Simulation summary

Crystal; Space group; System; Method; Remark; Result
zincblende Si0.5Ge0.5; -; v_Ge–v_Si complex, an ordered alloy, charge +1, spin 1/2, about Cs symmetry, nucleus: Si with 4 Ge at 2.40 to 2.41 Å, 3.92 Å from the atom with the most spin; HSE06 hybrid DFT; -; "site spin magnetisation (Voronoi-cell integration) 0.035 electrons; net s-electron spin within the atom's projector augmented-wave sphere 0.003 electrons; p contribution to the site's PAW-sphere spin magnetisation 0.013 electrons; Nd↑ − Nd↓ in the atom's PAW sphere 0.001 electrons"
diamond cubic Si; Fd-3m; Sb on Si's site next to interstitial N, charge +1, spin 1/2, about Cs symmetry, nucleus: Si with 1 N at 1.73 Å and 2 Si at 2.29 Å, with the most spin; r²SCAN on HSE06 geometries; sensitive to the k-mesh; site spin magnetisation (Voronoi-cell integration) 0.406 electrons
4H-SiC; P63mc; Ni on Si's site, 4H polytype, charge 0, spin 1, on the hexagonal site of Si, about Cs symmetry, nucleus: C with 4 Si at 1.88 to 1.89 Å, 4.74 Å from the atom with the most spin, mean of 2 alike; r²SCAN on HSE06 geometries; -; site spin magnetisation (Voronoi-cell integration) 0.021 electrons
β-Si3N4; P63/m; C on N's site next to a vacancy of N, charge +1, spin 1/2, on the N site with 3 Si at a mean 1.74 Å and the N site with 3 Si at a mean 1.74 Å, about C1 symmetry, nucleus: Si with 4 N at 1.72 to 1.75 Å, 4.47 Å from the atom with the most spin; r²SCAN on HSE06 geometries; this charge is never the stable one; site spin magnetisation (Voronoi-cell integration) 0.003 electrons
α-quartz SiO2; P3221; P on Si's site next to a vacancy of Si, charge 0, spin 1/2, about C1 symmetry, nucleus: Si with 4 O at 1.60 to 1.69 Å, 2.44 Å from the atom with the most spin; r²SCAN on HSE06 geometries; -; site spin magnetisation (Voronoi-cell integration) 0.005 electrons
Ge; -; v_Ge–F_i complex, at the measured lattice, charge -2, spin 1/2, about C1 symmetry, nucleus: Ge with 3 Ge at 2.47 to 2.54 Å and 1 F at 2.75 Å, 3.24 Å from the atom with the most spin; PBEsol on HSE06 geometries; "probably depends on the cell's size; sensitive to the k-mesh"; site spin magnetisation (Voronoi-cell integration) 0.112 electrons
monoclinic HfO2; P21/c; interstitial Mo, charge -1, spin 1/2, about C1 symmetry, nucleus: Hf with 7 O at 2.04 to 2.25 Å, 5.28 Å from the atom with the most spin; r²SCAN on HSE06 geometries; -; site spin magnetisation (Voronoi-cell integration) 0.007 electrons
cubic O3Y2; Ia-3, No. 206; N_O, charge +3, spin 1, about C1 symmetry, nucleus: Y with 5 O at 2.12 to 2.28 Å and 1 N at 2.68 Å, 2.68 Å from the atom with the most spin; PBEsol on HSE06 geometries; this charge is never the stable one; site spin magnetisation (Voronoi-cell integration) 0.013 electrons
alpha-Al2O3; -; Fe_Al, charge -1, spin 2, about C1 symmetry, nucleus: Fe with 6 O at 1.95 to 2.16 Å, part of the defect and with the most spin; r²SCAN on HSE06 geometries; -; site spin magnetisation (Voronoi-cell integration) 3.609 electrons
Si2N2O; Cmc21; vacancy of N, charge 0, spin 1/2, about C1 symmetry, nucleus: Si with 1 O at 1.63 Å and 2 N at 1.72 to 1.75 Å, 3.22 Å from the atom with the most spin; DD-PBE0 on HSE06 geometries; "a lower, rearranged state exists; the state is in doubt"; site spin magnetisation (Voronoi-cell integration) 0.173 electrons
HfSiO4; I41/amd; N on O's site next to interstitial H, charge +1, spin 1/2, about C1 symmetry, nucleus: Si with 3 O at 1.60 to 1.61 Å and 1 N at 1.75 Å, 1.75 Å from the atom with the most spin; r²SCAN on HSE06 geometries; this charge is never the stable one; site spin magnetisation (Voronoi-cell integration) -0.005 electrons